Simulation summary

At the r2SCAN meta-GGA level, V on Si's site in 4H-SiC [P63mc] (4H polytype, quasi-cubic (k) Si site, charge -1, 2 unpaired electrons) shows a d(V–C) for the 3 closest C atoms of 2.02 Å, a k_stretch(V–C) for the 3 nearest C atoms of 10.0 eV/Å², a 4th shortest V–C interatomic distance of 2.06 Å and a V–C stretching force constant for the 4th nearest C atom of 8.1 eV/Å².